Relaxed structures from a DFT study of Si(OEt)4 adsorbed on fluorinated rutile SnO2(110), with 4.7 terminal F and 4.7 bridging F per nm²

They can include metastable forms and reference structures, such as a clean host or a free molecule. Learned potentials proposed many of the starting structures, and made any amorphous part.

A slab (C8F24H20O88SiSn48), relaxed in r2SCAN+rVV10 with the first 78 atoms held:
189
Lattice="11.7086 0 0 4.0184 10.9974 0 0 0 38" pbc="T T F"
F 2.622 1.834 5.001
F 5.241 3.667 5.001
F 7.865 5.499 5.001
F 10.487 7.33 5.001
F 13.108 9.16 5.001
F 4.019 10.996 5
F 7.162 0.92 5.77
F 9.783 2.751 5.77
F 12.404 4.586 5.769
F 3.317 6.419 5.77
F 5.939 8.251 5.77
F 8.559 10.085 5.769
Sn 11.705 0.003 6.897
Sn 2.618 1.837 6.897
Sn 5.239 3.67 6.898
Sn 7.86 5.502 6.898
Sn 10.481 7.336 6.897
Sn 13.102 9.168 6.897
O 9.626 0.186 7.003
O 4.697 1.655 7.011
O 12.247 2.019 7.004
O 7.318 3.487 7.01
O 3.159 3.853 7.006
O 9.939 5.321 7.011
O 5.781 5.686 7.006
O 12.559 7.154 7.012
O 8.402 7.519 7.005
O 3.473 8.987 7.01
O 11.023 9.352 7.005
O 6.094 10.82 7.011
Sn 5.851 0.004 7.1
Sn 8.472 1.837 7.101
Sn 11.093 3.67 7.098
Sn 13.714 5.503 7.1
Sn 4.627 7.336 7.1
Sn 7.248 9.169 7.099
O 7.161 0.921 8.353
O 9.782 2.755 8.352
O 12.402 4.587 8.352
O 3.316 6.42 8.352
O 5.937 8.254 8.352
O 8.558 10.087 8.352
O 11.704 0.006 8.982
O 2.617 1.838 8.983
O 5.239 3.671 8.984
O 7.86 5.503 8.984
O 10.481 7.336 8.983
O 13.102 9.17 8.983
Sn 1.308 0.92 10.277
Sn 3.929 2.753 10.277
Sn 6.55 4.586 10.278
Sn 9.171 6.419 10.278
Sn 11.792 8.252 10.277
Sn 14.413 10.085 10.277
O 9.217 0.771 10.363
Sn 7.162 0.921 10.416
O 5.106 1.071 10.364
O 11.839 2.604 10.364
Sn 9.783 2.753 10.415
O 7.727 2.903 10.363
O 2.751 4.437 10.364
Sn 12.404 4.586 10.414
O 10.348 4.736 10.364
O 5.373 6.27 10.362
Sn 3.317 6.42 10.415
O 12.969 6.569 10.362
O 7.994 8.103 10.363
Sn 5.938 8.252 10.415
O 3.882 8.402 10.363
O 10.614 9.936 10.362
Sn 8.559 10.085 10.415
O 6.503 10.235 10.362
O 11.706 0.004 11.594
O 2.618 1.837 11.595
O 5.239 3.671 11.595
O 7.86 5.504 11.595
O 10.482 7.336 11.595
O 13.102 9.169 11.594
O 7.165 0.917 12.455
O 9.786 2.751 12.455
O 12.405 4.585 12.456
O 3.317 6.419 12.456
O 5.938 8.251 12.456
O 8.56 10.081 12.455
Sn 11.707 0.002 13.628
Sn 2.621 1.837 13.631
Sn 5.241 3.668 13.636
Sn 7.859 5.5 13.632
Sn 10.483 7.334 13.628
Sn 13.104 9.167 13.63
O 9.651 0.152 13.691
O 4.676 1.685 13.684
O 12.273 1.984 13.695
O 7.297 3.518 13.684
O 3.184 3.819 13.69
O 9.916 5.352 13.691
O 5.805 5.651 13.689
O 12.539 7.185 13.688
O 8.427 7.483 13.696
O 3.45 9.017 13.688
O 11.048 9.316 13.691
O 6.072 10.852 13.691
Sn 5.851 0.002 13.768
Sn 8.474 1.836 13.77
Sn 11.095 3.669 13.771
Sn 13.716 5.501 13.772
Sn 4.628 7.333 13.773
Sn 7.249 9.167 13.771
O 7.162 0.92 15.066
O 9.782 2.754 15.069
O 12.403 4.588 15.07
O 3.317 6.418 15.073
O 5.937 8.253 15.069
O 8.56 10.086 15.068
O 2.629 1.836 15.698
O 5.246 3.662 15.701
O 7.857 5.492 15.698
O 10.49 7.331 15.694
O 13.105 9.163 15.699
O 4.017 10.992 15.693
Sn 1.308 0.917 16.931
Sn 9.174 6.417 16.931
Sn 11.795 8.248 16.948
Sn 14.416 10.08 16.947
O 9.245 0.734 17.043
O 11.862 2.568 17.046
Sn 3.933 2.751 16.964
Sn 6.551 4.581 16.968
O 8.02 8.069 17.047
O 10.639 9.898 17.048
Sn 7.164 0.918 17.143
O 5.088 1.097 17.063
O 7.708 2.93 17.064
O 2.769 4.4 17.053
O 10.325 4.763 17.059
O 5.401 6.24 17.054
O 12.947 6.598 17.061
O 3.861 8.431 17.059
Sn 8.562 10.082 17.15
O 6.484 10.265 17.055
Sn 9.785 2.748 17.152
Sn 12.405 4.583 17.152
Sn 3.322 6.412 17.158
Sn 5.94 8.251 17.151
F 11.709 0.005 18.278
F 2.605 1.822 18.272
F 5.214 3.703 18.26
F 7.879 5.514 18.272
F 10.479 7.333 18.279
F 13.102 9.17 18.286
F 7.202 0.873 19.045
F 9.796 2.724 19.06
F 12.393 4.569 19.056
F 3.315 6.419 19.059
F 5.954 8.262 19.056
F 8.568 10.068 19.058
H 7.192 6.508 20.442
H 3.37 0.718 20.47
O 4.627 2.32 20.544
H 1.992 2.858 20.452
O 6.729 3.855 20.544
H 8.681 4.444 20.475
H 10.105 10.728 20.962
C 3.57 1.55 21.148
C 7.832 4.565 21.148
H 8.003 1.327 21.176
C 2.333 2.393 21.377
C 7.487 6.02 21.371
Si 5.73 3.023 21.523
H 11.571 9.9 21.5
H 1.527 1.766 21.765
H 8.353 6.548 21.777
C 10.817 10.639 21.783
C 7.466 0.971 22.059
H 3.924 1.118 22.092
H 2.533 3.189 22.095
H 8.104 4.083 22.095
H 6.658 6.114 22.072
O 6.505 1.95 22.47
O 5.008 4.032 22.576
H 10.297 10.277 22.672
H 8.178 0.88 22.884
C 4.818 3.824 23.973
H 4.734 2.755 24.188
H 3.87 4.304 24.233
H 6.895 3.938 24.517
H 6.047 5.496 24.553
C 5.955 4.431 24.768
H 5.775 4.307 25.837

A slab (C8F24H20O88SiSn48), relaxed in r2SCAN+rVV10 with the first 78 atoms held:
189
Lattice="11.7086 0 0 4.0184 10.9974 0 0 0 38" pbc="T T F"
F 2.622 1.834 5.001
F 5.241 3.667 5.001
F 7.865 5.499 5.001
F 10.487 7.33 5.001
F 13.108 9.16 5.001
F 4.019 10.996 5
F 7.162 0.92 5.77
F 9.783 2.751 5.77
F 12.404 4.586 5.769
F 3.317 6.419 5.77
F 5.939 8.251 5.77
F 8.559 10.085 5.769
Sn 11.705 0.003 6.897
Sn 2.618 1.837 6.897
Sn 5.239 3.67 6.898
Sn 7.86 5.502 6.898
Sn 10.481 7.336 6.897
Sn 13.102 9.168 6.897
O 9.626 0.186 7.003
O 4.697 1.655 7.011
O 12.247 2.019 7.004
O 7.318 3.487 7.01
O 3.159 3.853 7.006
O 9.939 5.321 7.011
O 5.781 5.686 7.006
O 12.559 7.154 7.012
O 8.402 7.519 7.005
O 3.473 8.987 7.01
O 11.023 9.352 7.005
O 6.094 10.82 7.011
Sn 5.851 0.004 7.1
Sn 8.472 1.837 7.101
Sn 11.093 3.67 7.098
Sn 13.714 5.503 7.1
Sn 4.627 7.336 7.1
Sn 7.248 9.169 7.099
O 7.161 0.921 8.353
O 9.782 2.755 8.352
O 12.402 4.587 8.352
O 3.316 6.42 8.352
O 5.937 8.254 8.352
O 8.558 10.087 8.352
O 11.704 0.006 8.982
O 2.617 1.838 8.983
O 5.239 3.671 8.984
O 7.86 5.503 8.984
O 10.481 7.336 8.983
O 13.102 9.17 8.983
Sn 1.308 0.92 10.277
Sn 3.929 2.753 10.277
Sn 6.55 4.586 10.278
Sn 9.171 6.419 10.278
Sn 11.792 8.252 10.277
Sn 14.413 10.085 10.277
O 9.217 0.771 10.363
Sn 7.162 0.921 10.416
O 5.106 1.071 10.364
O 11.839 2.604 10.364
Sn 9.783 2.753 10.415
O 7.727 2.903 10.363
O 2.751 4.437 10.364
Sn 12.404 4.586 10.414
O 10.348 4.736 10.364
O 5.373 6.27 10.362
Sn 3.317 6.42 10.415
O 12.969 6.569 10.362
O 7.994 8.103 10.363
Sn 5.938 8.252 10.415
O 3.882 8.402 10.363
O 10.614 9.936 10.362
Sn 8.559 10.085 10.415
O 6.503 10.235 10.362
O 11.706 0.004 11.594
O 2.618 1.837 11.595
O 5.239 3.671 11.595
O 7.86 5.504 11.595
O 10.482 7.336 11.595
O 13.102 9.169 11.594
O 7.159 0.925 12.457
O 9.78 2.756 12.456
O 12.402 4.587 12.454
O 3.317 6.42 12.454
O 5.939 8.254 12.454
O 8.557 10.089 12.456
Sn 11.703 0.004 13.631
Sn 2.618 1.838 13.628
Sn 5.239 3.671 13.631
Sn 7.86 5.504 13.628
Sn 10.483 7.338 13.632
Sn 13.102 9.17 13.637
O 9.649 0.155 13.681
O 4.674 1.688 13.694
O 12.27 1.986 13.689
O 7.295 3.521 13.694
O 3.183 3.82 13.684
O 9.917 5.355 13.696
O 5.804 5.653 13.684
O 12.539 7.186 13.691
O 8.427 7.486 13.689
O 3.45 9.019 13.69
O 11.047 9.32 13.682
O 6.07 10.853 13.697
Sn 5.853 0.005 13.774
Sn 8.471 1.836 13.774
Sn 11.093 3.67 13.77
Sn 13.714 5.502 13.768
Sn 4.628 7.337 13.768
Sn 7.249 9.17 13.771
O 7.168 0.912 15.077
O 9.788 2.746 15.068
O 12.408 4.581 15.067
O 3.319 6.416 15.064
O 5.942 8.248 15.067
O 8.566 10.078 15.069
O 11.689 0.009 15.698
O 2.616 1.847 15.692
O 5.233 3.68 15.697
O 7.853 5.509 15.692
O 10.482 7.353 15.698
O 13.094 9.183 15.703
Sn 1.307 0.923 16.928
Sn 3.928 2.756 16.946
Sn 6.548 4.588 16.946
Sn 9.169 6.421 16.931
O 5.08 1.106 17.034
O 7.702 2.94 17.032
O 10.326 4.772 17.027
O 12.948 6.598 17.048
Sn 11.791 8.256 16.968
O 3.862 8.432 17.049
Sn 14.41 10.088 16.97
O 6.478 10.268 17.027
O 9.239 0.745 17.086
O 11.858 2.573 17.069
Sn 9.777 2.761 17.148
O 2.77 4.402 17.052
O 5.399 6.241 17.052
Sn 3.317 6.42 17.14
O 8.016 8.074 17.07
O 10.634 9.907 17.085
Sn 8.555 10.093 17.149
Sn 7.16 0.924 17.169
Sn 12.401 4.589 17.151
Sn 5.937 8.256 17.151
F 0.029 0.002 18.271
F 2.615 1.833 18.275
F 5.239 3.671 18.281
F 7.865 5.504 18.276
F 10.474 7.309 18.273
F 13.145 9.107 18.258
F 3.353 6.367 19.044
F 7.105 1.006 19.065
F 9.753 2.839 19.05
F 12.389 4.616 19.058
F 5.914 8.278 19.058
F 8.493 10.136 19.051
H 10.872 1.252 20.289
H 9.638 8.565 20.316
O 13.763 10.559 20.439
O 11.606 9.069 20.459
H 11.016 6.445 20.626
H 4.724 10.247 20.623
H 3.314 8.024 20.931
C 10.682 0.482 21.036
H 13.617 6.963 21.012
C 10.431 8.485 21.059
Si 12.739 9.742 21.417
C 10.664 7.046 21.467
C 4.272 10.788 21.456
C 14.298 7.572 21.617
H 0.971 0.535 21.81
H 9.729 6.612 21.83
H 10.205 0.977 21.889
H 10.129 9.092 21.918
H 3.855 5.936 22.152
H 11.405 6.979 22.266
O 13.552 8.606 22.272
H 4.089 10.078 22.265
O 12.058 10.711 22.52
C 3.29 6.726 22.649
H 3.981 7.33 23.239
H 2.568 6.265 23.325
C 12.313 10.721 23.924
H 13.345 10.414 24.12
H 8.176 0.759 24.253
H 11.485 8.779 24.333
H 10.317 10.11 24.449
C 11.347 9.813 24.652
H 11.516 9.865 25.73

A slab (C8F24H20O88SiSn48), relaxed in r2SCAN+rVV10 with the first 78 atoms held:
189
Lattice="11.7086 0 0 4.0184 10.9974 0 0 0 38" pbc="T T F"
F 2.622 1.834 5.001
F 5.241 3.667 5.001
F 7.865 5.499 5.001
F 10.487 7.33 5.001
F 13.108 9.16 5.001
F 4.019 10.996 5
F 7.162 0.92 5.77
F 9.783 2.751 5.77
F 12.404 4.586 5.769
F 3.317 6.419 5.77
F 5.939 8.251 5.77
F 8.559 10.085 5.769
Sn 11.705 0.003 6.897
Sn 2.618 1.837 6.897
Sn 5.239 3.67 6.898
Sn 7.86 5.502 6.898
Sn 10.481 7.336 6.897
Sn 13.102 9.168 6.897
O 9.626 0.186 7.003
O 4.697 1.655 7.011
O 12.247 2.019 7.004
O 7.318 3.487 7.01
O 3.159 3.853 7.006
O 9.939 5.321 7.011
O 5.781 5.686 7.006
O 12.559 7.154 7.012
O 8.402 7.519 7.005
O 3.473 8.987 7.01
O 11.023 9.352 7.005
O 6.094 10.82 7.011
Sn 5.851 0.004 7.1
Sn 8.472 1.837 7.101
Sn 11.093 3.67 7.098
Sn 13.714 5.503 7.1
Sn 4.627 7.336 7.1
Sn 7.248 9.169 7.099
O 7.161 0.921 8.353
O 9.782 2.755 8.352
O 12.402 4.587 8.352
O 3.316 6.42 8.352
O 5.937 8.254 8.352
O 8.558 10.087 8.352
O 11.704 0.006 8.982
O 2.617 1.838 8.983
O 5.239 3.671 8.984
O 7.86 5.503 8.984
O 10.481 7.336 8.983
O 13.102 9.17 8.983
Sn 1.308 0.92 10.277
Sn 3.929 2.753 10.277
Sn 6.55 4.586 10.278
Sn 9.171 6.419 10.278
Sn 11.792 8.252 10.277
Sn 14.413 10.085 10.277
O 9.217 0.771 10.363
Sn 7.162 0.921 10.416
O 5.106 1.071 10.364
O 11.839 2.604 10.364
Sn 9.783 2.753 10.415
O 7.727 2.903 10.363
O 2.751 4.437 10.364
Sn 12.404 4.586 10.414
O 10.348 4.736 10.364
O 5.373 6.27 10.362
Sn 3.317 6.42 10.415
O 12.969 6.569 10.362
O 7.994 8.103 10.363
Sn 5.938 8.252 10.415
O 3.882 8.402 10.363
O 10.614 9.936 10.362
Sn 8.559 10.085 10.415
O 6.503 10.235 10.362
O 11.706 0.004 11.594
O 2.618 1.837 11.595
O 5.239 3.671 11.595
O 7.86 5.504 11.595
O 10.482 7.336 11.595
O 13.102 9.169 11.594
O 7.162 0.921 12.456
O 9.784 2.754 12.455
O 12.406 4.585 12.457
O 3.319 6.417 12.457
O 5.939 8.249 12.457
O 8.558 10.084 12.455
Sn 11.704 0.003 13.631
Sn 2.618 1.838 13.628
Sn 5.239 3.67 13.631
Sn 7.86 5.503 13.628
Sn 10.484 7.337 13.631
Sn 13.103 9.169 13.635
O 9.649 0.155 13.691
O 4.674 1.689 13.687
O 12.27 1.986 13.697
O 7.295 3.521 13.686
O 3.183 3.82 13.695
O 9.916 5.355 13.69
O 5.804 5.653 13.694
O 12.538 7.187 13.683
O 8.426 7.486 13.697
O 3.45 9.019 13.683
O 11.046 9.32 13.691
O 6.07 10.853 13.69
Sn 5.849 0.004 13.769
Sn 8.473 1.839 13.769
Sn 11.094 3.672 13.771
Sn 13.715 5.505 13.774
Sn 4.625 7.336 13.774
Sn 7.247 9.169 13.77
O 7.158 0.926 15.066
O 9.779 2.761 15.069
O 12.401 4.593 15.07
O 3.311 6.427 15.078
O 5.932 8.258 15.069
O 8.553 10.092 15.068
O 2.625 1.834 15.694
O 5.244 3.663 15.699
O 7.86 5.494 15.694
O 10.495 7.331 15.697
O 13.111 9.159 15.699
O 4.015 10.989 15.698
Sn 1.309 0.921 16.932
Sn 3.929 2.754 16.948
Sn 6.55 4.585 16.949
Sn 9.17 6.418 16.931
O 9.241 0.744 17.044
O 11.862 2.571 17.036
O 2.776 4.403 17.046
O 5.397 6.235 17.043
O 8.018 8.071 17.032
Sn 11.794 8.252 16.963
O 10.633 9.904 17.042
Sn 14.413 10.084 16.964
Sn 7.163 0.918 17.141
O 5.081 1.102 17.062
O 7.705 2.936 17.064
O 10.326 4.768 17.067
O 12.946 6.598 17.079
Sn 5.941 8.247 17.148
O 3.864 8.435 17.082
O 6.481 10.265 17.069
Sn 9.785 2.753 17.152
Sn 12.407 4.583 17.15
Sn 3.316 6.42 17.167
Sn 8.559 10.083 17.151
F 11.712 0.031 18.274
F 2.613 1.837 18.279
F 5.239 3.67 18.285
F 7.862 5.508 18.278
F 10.454 7.338 18.27
F 13.071 9.213 18.254
F 7.154 0.92 19.046
F 9.798 2.73 19.059
F 12.415 4.534 19.055
F 3.352 6.378 19.067
F 5.996 8.213 19.052
F 8.58 10.063 19.058
H 11.335 6.2 20.317
H 4.759 9.703 20.306
O 12.34 7.958 20.537
H 9.669 8.12 20.597
O 14.458 9.48 20.555
H 11.393 0.989 20.682
H 11.167 10.481 20.987
H 8.864 1.279 21.117
C 11.439 6.971 21.08
C 4.025 9.886 21.089
C 10.1 7.579 21.441
C 11.703 0.343 21.506
Si 13.344 8.779 21.523
H 7.288 1.896 21.604
H 9.406 6.789 21.736
H 0.997 0.642 21.82
C 8.088 1.208 21.879
H 4.288 9.237 21.93
H 11.904 6.501 21.951
C 11.553 10.8 21.958
H 11.017 0.506 22.338
H 10.197 8.275 22.276
O 12.549 9.881 22.426
O 14.054 7.784 22.586
H 10.731 10.756 22.679
H 8.5 1.513 22.843
C 14.135 7.951 24
H 3.374 7.503 24.311
H 14.16 9.015 24.252
H 12.936 6.215 24.429
H 12.031 7.741 24.392
C 12.971 7.274 24.69
H 13.07 7.36 25.774

A slab (C8F24H20O88SiSn48), relaxed in r2SCAN+rVV10 with the first 78 atoms held:
189
Lattice="11.7086 0 0 4.0184 10.9974 0 0 0 38" pbc="T T F"
F 2.622 1.834 5.001
F 5.241 3.667 5.001
F 7.865 5.499 5.001
F 10.487 7.33 5.001
F 13.108 9.16 5.001
F 4.019 10.996 5
F 7.162 0.92 5.77
F 9.783 2.751 5.77
F 12.404 4.586 5.769
F 3.317 6.419 5.77
F 5.939 8.251 5.77
F 8.559 10.085 5.769
Sn 11.705 0.003 6.897
Sn 2.618 1.837 6.897
Sn 5.239 3.67 6.898
Sn 7.86 5.502 6.898
Sn 10.481 7.336 6.897
Sn 13.102 9.168 6.897
O 9.626 0.186 7.003
O 4.697 1.655 7.011
O 12.247 2.019 7.004
O 7.318 3.487 7.01
O 3.159 3.853 7.006
O 9.939 5.321 7.011
O 5.781 5.686 7.006
O 12.559 7.154 7.012
O 8.402 7.519 7.005
O 3.473 8.987 7.01
O 11.023 9.352 7.005
O 6.094 10.82 7.011
Sn 5.851 0.004 7.1
Sn 8.472 1.837 7.101
Sn 11.093 3.67 7.098
Sn 13.714 5.503 7.1
Sn 4.627 7.336 7.1
Sn 7.248 9.169 7.099
O 7.161 0.921 8.353
O 9.782 2.755 8.352
O 12.402 4.587 8.352
O 3.316 6.42 8.352
O 5.937 8.254 8.352
O 8.558 10.087 8.352
O 11.704 0.006 8.982
O 2.617 1.838 8.983
O 5.239 3.671 8.984
O 7.86 5.503 8.984
O 10.481 7.336 8.983
O 13.102 9.17 8.983
Sn 1.308 0.92 10.277
Sn 3.929 2.753 10.277
Sn 6.55 4.586 10.278
Sn 9.171 6.419 10.278
Sn 11.792 8.252 10.277
Sn 14.413 10.085 10.277
O 9.217 0.771 10.363
Sn 7.162 0.921 10.416
O 5.106 1.071 10.364
O 11.839 2.604 10.364
Sn 9.783 2.753 10.415
O 7.727 2.903 10.363
O 2.751 4.437 10.364
Sn 12.404 4.586 10.414
O 10.348 4.736 10.364
O 5.373 6.27 10.362
Sn 3.317 6.42 10.415
O 12.969 6.569 10.362
O 7.994 8.103 10.363
Sn 5.938 8.252 10.415
O 3.882 8.402 10.363
O 10.614 9.936 10.362
Sn 8.559 10.085 10.415
O 6.503 10.235 10.362
O 11.706 0.004 11.594
O 2.618 1.837 11.595
O 5.239 3.671 11.595
O 7.86 5.504 11.595
O 10.482 7.336 11.595
O 13.102 9.169 11.594
O 7.163 0.92 12.456
O 9.784 2.754 12.456
O 12.403 4.588 12.457
O 3.315 6.421 12.457
O 5.936 8.253 12.456
O 8.559 10.084 12.455
Sn 11.706 0.005 13.628
Sn 2.62 1.839 13.634
Sn 5.238 3.67 13.635
Sn 7.859 5.502 13.631
Sn 10.481 7.336 13.629
Sn 13.103 9.169 13.629
O 9.65 0.154 13.691
O 4.675 1.687 13.688
O 12.273 1.987 13.695
O 7.295 3.52 13.691
O 3.183 3.821 13.688
O 9.915 5.353 13.695
O 5.804 5.652 13.693
O 12.537 7.186 13.693
O 8.425 7.484 13.692
O 3.45 9.02 13.691
O 11.047 9.318 13.69
O 6.072 10.854 13.695
Sn 5.852 0.004 13.769
Sn 8.473 1.838 13.77
Sn 11.095 3.671 13.771
Sn 13.714 5.503 13.773
Sn 4.626 7.335 13.77
Sn 7.248 9.169 13.768
O 7.159 0.925 15.07
O 9.781 2.754 15.068
O 12.407 4.583 15.073
O 3.32 6.415 15.073
O 5.939 8.251 15.066
O 8.56 10.085 15.067
O 11.706 0.006 15.694
O 2.629 1.846 15.705
O 5.235 3.667 15.703
O 7.855 5.499 15.7
O 10.479 7.337 15.696
O 13.102 9.17 15.696
Sn 1.309 0.923 16.937
Sn 9.171 6.417 16.941
Sn 11.793 8.251 16.944
Sn 14.414 10.086 16.943
O 9.242 0.739 17.049
Sn 3.933 2.754 16.978
Sn 6.546 4.588 16.953
O 12.942 6.599 17.042
O 8.011 8.064 17.049
O 3.86 8.439 17.039
O 10.639 9.901 17.045
O 6.486 10.271 17.048
Sn 7.162 0.92 17.149
O 5.083 1.096 17.076
O 11.861 2.572 17.051
Sn 9.784 2.752 17.146
O 7.706 2.934 17.069
O 2.777 4.407 17.078
O 10.323 4.766 17.053
O 5.394 6.244 17.075
Sn 5.935 8.258 17.143
Sn 8.562 10.078 17.144
Sn 12.405 4.586 17.157
Sn 3.314 6.423 17.155
F 11.709 0.005 18.277
F 2.603 1.83 18.288
F 5.259 3.668 18.271
F 7.868 5.502 18.286
F 10.478 7.336 18.28
F 13.103 9.169 18.279
F 5.928 8.309 19.049
F 8.575 10.025 19.049
F 7.189 0.87 19.056
F 9.794 2.734 19.053
F 12.377 4.591 19.059
F 3.259 6.503 19.054
H 3.569 0.754 20.415
H 7.869 3.829 20.576
H 7.387 6.642 20.576
O 4.626 2.462 20.719
H 4.907 6.922 20.699
O 5.322 4.938 20.797
H 7.914 2.096 20.901
H 5.906 0.134 21.038
C 4.078 1.242 21.245
C 7.927 3.082 21.376
C 5.426 6.247 21.377
C 6.873 6.662 21.538
H 10.054 3.176 21.553
Si 5.281 3.588 21.699
C 5.151 0.327 21.799
H 6.922 7.684 21.918
H 3.338 1.491 22.012
H 8.72 10.372 22.088
O 6.778 3.195 22.222
C 9.179 3.272 22.196
H 7.398 6.002 22.232
H 4.906 6.258 22.34
H 5.633 0.766 22.675
H 9.192 4.261 22.658
H 9.236 2.522 22.986
O 4.384 3.759 23.037
H 5.546 2.784 24.449
C 4.805 3.586 24.39
H 6.271 5.162 24.407
H 4.642 5.676 24.888
H 3.92 3.276 24.951
C 5.373 4.869 24.955
H 5.643 4.733 26.004

The free adsorbate (C8H20O4Si), relaxed in r2SCAN+rVV10:
33
C8H20O4Si
Si -0.013 0.026 -0.464
C 1.556 3.162 -0.925
C 1.993 1.714 -0.95
O 0.949 0.88 -1.451
H 0.698 3.288 -0.263
H 1.269 3.487 -1.926
H 2.369 3.799 -0.571
H 2.298 1.386 0.052
H 2.853 1.58 -1.612
C 0.335 1.484 2.705
C -0.829 0.791 2.031
O -0.783 0.965 0.616
H 0.251 1.399 3.79
H 1.278 1.027 2.399
H 0.355 2.542 2.442
H -0.83 -0.274 2.278
H -1.777 1.219 2.365
C -3.433 -0.474 -1.146
C -2.215 -1.36 -1.007
O -1.048 -0.694 -1.487
H -4.329 -1.004 -0.817
H -3.318 0.427 -0.543
H -3.567 -0.179 -2.187
H -2.081 -1.669 0.039
H -2.33 -2.271 -1.6
C 0.944 -3.338 -0.342
C 1.683 -2.033 -0.14
O 0.833 -1.041 0.441
H 0.129 -3.212 -1.056
H 1.622 -4.102 -0.727
H 0.529 -3.69 0.604
H 2.522 -2.168 0.546
H 2.087 -1.668 -1.092
